First-principles data

SevenNet-l3i5 (machine-learned potential) run on IrBa₂O₄ (space group I4/mmm), at the lattice parameters of Sr₂IrO₄ finished: K0 = 187 GPa